Computed values

TiMoN₂ (P3m1, trigonal) / AM05 (remark: doubtful: it includes the strain energy of another functional's geometry) / formation energy -1.25 eV/atom
Ca₂ScMnBi₄ (P-4m2, tetragonal) / PBEsol / formation energy -0.46 eV/atom
LaAgTi₂O₆ (P4/mmm, tetragonal) / r²SCAN+D3(BJ) / formation energy -3.04 eV/atom
IrCoNiAl (F-43m, cubic) / PW91 (remark: doubtful: it includes the strain energy of another functional's geometry) / formation energy -0.31 eV/atom
In₂TeS (Fmmm, orthorhombic) / PBEsol / formation energy -0.31 eV/atom
Hf₅Al₂C₃ (R-3m, rhombohedral) / PBE (remark: doubtful: it includes the strain energy of another functional's geometry) / formation energy -0.79 eV/atom
MoZrN2 (P4/mmm) / PET-OMat-S (machine-learned potential) / formation energy -0.96 eV/atom
TiSnSi2O8 (P-4m2) / LDA / formation energy -2.59 eV/atom
Hf2ZrTiO8 (P-4m2) / PBEsol / formation energy -3.44 eV/atom
TaMn₆Al₃As₃ (P-6m2, hexagonal) / PET-OMat-S (machine-learned potential) / formation energy -0.24 eV/atom
Ta₅TiC₆ (C2/m, monoclinic) / SevenNet-0 (machine-learned potential) / formation energy -0.71 eV/atom
Pd2SeTe, sheet / optB88-vdW / formation energy 0.04 eV/atom
Hf₂TaNbC₄ (Imma, orthorhombic), 62% unlike-species pairs, Imma ordering / WC (remark: doubtful: it includes the strain energy of another functional's geometry) / formation energy -0.91 eV/atom
Ti₂Si₃C₅ (R3m, rhombohedral) / LDA (remark: doubtful: it includes the strain energy of another functional's geometry) / formation energy 0.32 eV/atom
In₂Ga₃Al₃N₈ (Pm, monoclinic), 67% unlike-species pairs, Pm ordering / PET-OMat-S (machine-learned potential) / formation energy -0.66 eV/atom
RbSnBr3 (Pm-3m) / PBEsol / formation energy -1.30 eV/atom